First-principles data

At the DFT (r2SCAN) level, the (001) face of Ti4NiCd4 [I4/mmm, No. 139] shows a surface energy γ of 0.74 J/m^2.
According to r²SCAN+rVV10, the (010) surface of InGaAs2 [Pna21] has a surface energy γ of 0.68 J/m^2.